Simulation summary

Calculations on K2SnGeCl6 (Pm) (-0.75% biaxial strain in the (100) plane) with LAK yield an energy relative to the unstrained cell of 0.394 meV/atom and a mean in-plane stress, positive in tension of -0.188 GPa.

With MACE-MPA-0 (machine-learned potential), we obtain for orthorhombic CoNbRu<sub>5</sub>Ta (Immm) (+1.5% uniaxial strain along [100]) an energy relative to the unstrained cell of 2.653 meV/atom and a uniaxial stress, positive in tension of 3.838 GPa.